{"formula": "Br2CaCl2Li2", "sg": "Cmmm", "xc": "DFT-HSE06", "lowest zone-center optical phonon frequency (negative if imaginary) [cm-1]": -126.9}
{"formula": "Al2PbBr6", "sg": "R3", "xc": "rVV10", "lowest zone-center optical phonon frequency (negative if imaginary) [cm-1]": 29.02}